YScAlN3 (space group Imm2), (001)-plane biaxial strain: +1.2%
functional: mBJ
hole effective mass (harmonic mean over directions): 0.493 mₑ

Ga3ScAl2N6 (space group P31m), (0001) plane strained biaxially by +1%, remaining dimensions unchanged
functional: DFT-PBEsol
calculated minimum vertical band gap: 2.519 eV

Nb2S5 (space group Cmmm)
functional: RPBE
remark: doubtful: it includes the strain energy of another functional's geometry
E_f: -0.52 eV per atom

RhPt2Pd2Au3 (space group P2/m)
functional: PET-OMat-S (machine-learned potential)
lowest ω_opt(Γ) (< 0 if imaginary): 48.09 1/cm